DFT results

crystal  case  theory  remark  result
the gas-phase ligand exchange AlH(CH3)2 + SiH2I2 → AlH(CH3)I + SiH2ICH3  -  ωB97X-D3(BJ)  -  molar activation entropy from infinitely separated reactants along the singlet reaction path at 1 bar and 298 K -191.9 J/(mol K); ZPE contribution to ΔH‡ relative to the separated reactants on the singlet surface 9.1 kJ mol⁻¹
gas-phase dissociative electron attachment e⁻ + InMe2(Me-amd) → InMe(Me-amd) + CH3⁻  Me-amd: N,N'-dimethylacetamidinato  ωB97M-V//ωB97X-D3(BJ)  not checked against measurements  thermochemical threshold at 0 K 2.77 eV
NH2 adsorbed on Si0.5Ge0.5(100)-(2×1), with one Cl on each dimer atom  coverage 0.82 per nm², intact  HSE06-D3//r²SCAN+rVV10  not checked against measurements; distant slab atoms move, so it may depend on the cell's size; one random arrangement of the alloy; at best metastable, as a reacted form is lower in r2SCAN+rVV10; a bond of the surface opens  adsorption energy (negative if bound) -2.04 eV
bare α-Al2O3(0001)  Si atom (bonded to H and 3 C) of intact adsorbed SiHMe3, coverage 0.73 per nm²  r²SCAN ΔSCF on r²SCAN+rVV10 geometries  its lab check passed, but had no case like this; at best metastable, as a reacted form is lower  Si 2p3/2 BE (vs. E_vac of the adsorbate-free surface, one-point calibration to experiment) 106.33 eV